Task: estimate the PBE result for WMo6 (C2/m).
Answer: shortest distance between two atoms 2.735 Å

Task: estimate the PBEsol result for In<sub>2</sub>SbBi (P2<sub>1</sub>/m).
Answer: shortest distance between two atoms 3.017 Å

Task: estimate the PBEsol result for Al<sub>2</sub>Cu (P2/m).
Answer: shortest distance between two atoms 2.587 Å

Task: estimate the PBE result for ordered Zr<sub>0.5</sub>Ti<sub>0.5</sub>O<sub>2</sub> (P2/c).
Answer: shortest distance between two atoms 1.932 Å

Q: What does PBE give for BaNi<sub>2</sub>As<sub>2</sub> (C2/m)?
A: The shortest distance between two atoms is 2.351 Å.

Task: estimate the r2SCAN result for LiBO<sub>2</sub> (P2<sub>1</sub>/c).
Answer: shortest distance between two atoms 1.326 Å

Task: estimate the PBEsol result for HfTiGa2As2 (C2).
Answer: shortest distance between two atoms 2.663 Å

Task: estimate the PBEsol result for ordered Mg<sub>0.5</sub>Zn<sub>0.5</sub>O (C2/m).
Answer: shortest distance between two atoms 2.099 Å

Q: What does r2SCAN give for the (11-20) Cd<sub>2</sub>HgS<sub>2</sub>Te surface (P3m1) (8.6 Å thick) (remark: doubtful)?
A: The shortest distance between two atoms is 2.466 Å.

Task: estimate the PBEsol result for Cr<sub>3</sub>S<sub>4</sub> (C2/m) (remark: not the ground state).
Answer: shortest distance between two atoms 2.307 Å

Task: estimate the PBEsol result for ordered CaGeSe<sub>1.5</sub>Te<sub>1.5</sub> (Cm).
Answer: shortest distance between two atoms 2.469 Å

Q: What does r2SCAN give for Na<sub>2</sub>ZnHfO<sub>4</sub> (C2/m)?
A: The shortest distance between two atoms is 2.091 Å.

Task: estimate the PBEsol result for TiGeO<sub>4</sub> (P2<sub>1</sub>/c).
Answer: shortest distance between two atoms 1.882 Å

Q: What does PBE give for RuNiSi<sub>4</sub> (C2/m)?
A: The shortest distance between two atoms is 2.297 Å.

Q: What does PBE give for baddeleyite TiO<sub>2</sub>?
A: The shortest distance between two atoms is 1.875 Å.

Task: estimate the PBEsol result for monoclinic NaOH (P2<sub>1</sub>/m).
Answer: shortest distance between two atoms 0.976 Å

Task: estimate the PBE result for ordered Zr<sub>0.8</sub>Ti<sub>0.2</sub>C (C2/m).
Answer: shortest distance between two atoms 2.265 Å

Q: What does r2SCAN give for ordered GeSe<sub>0.5</sub>Te<sub>0.5</sub> (Cm)?
A: The shortest distance between two atoms is 2.607 Å.

Task: estimate the PBEsol result for the (11-20) ordered In<sub>0.5</sub>Ga<sub>0.5</sub>Te surface (R-3m) (6.3 Å thick) (remark: doubtful).
Answer: shortest distance between two atoms 2.576 Å

Task: estimate the PBEsol result for ordered ZnS<sub>0.75</sub>Se<sub>0.25</sub> (Cm).
Answer: shortest distance between two atoms 2.315 Å

Task: estimate the PBE result for Pb<sub>6</sub>S<sub>3</sub>SeTe<sub>2</sub> (C2/m).
Answer: shortest distance between two atoms 2.991 Å

Q: What does PBE give for RuNiGeSi (P2<sub>1</sub>/m)?
A: The shortest distance between two atoms is 2.343 Å.

Task: estimate the PBEsol result for monoclinic InGaO<sub>3</sub>.
Answer: shortest distance between two atoms 1.830 Å

Q: What does PBEsol give for RbFeS<sub>2</sub> (C2/c)?
A: The shortest distance between two atoms is 2.130 Å.

Task: estimate the PBE result for Al4N3F3 (C2).
Answer: shortest distance between two atoms 1.853 Å

Q: What does PBE give for η2-AlCu (C2/m)?
A: The shortest distance between two atoms is 2.407 Å.

Q: What does PBE give for Al5GaSb6 (Cm)?
A: The shortest distance between two atoms is 2.694 Å.

Q: What does PBE give for ordered Ga<sub>0.5</sub>Al<sub>0.5</sub>Sb (Cm)?
A: The shortest distance between two atoms is 2.810 Å.

Q: What does r2SCAN give for TiMo2S4 (C2/m)?
A: The shortest distance between two atoms is 2.365 Å.

Task: estimate the PBEsol result for Pt3TeSSe4 (Cm).
Answer: shortest distance between two atoms 2.397 Å

Q: What does PBE give for BaMg<sub>2</sub>N<sub>2</sub> (P2/m)?
A: The shortest distance between two atoms is 2.009 Å.

Q: What does PBE give for Pt<sub>2</sub>AgCu<sub>4</sub>Al<sub>3</sub> (Cm)?
A: The shortest distance between two atoms is 2.445 Å.